Simulation summary

Compound & Symmetry & Case & Functional & Remark & Magnetization M [Bohr magnetons per atom] \\
\hline
Ce2O3 & - & slab cut parallel to the (0001) plane, about 12 Å thick, with Se for the outermost O & PBEsol & - & 0.34 \\
cubic PtSiV(110) surface & F-43m & 6.2 Å film & PBE & doubtful & 0.28 \\
L10 MnNi & P4/mmm & - & PBE & - & 2.19 \\
hexagonal AlCoN2Ti4(11-20) surface & P-6m2 & 4.4 Å film & PBEsol & - & 0.06 \\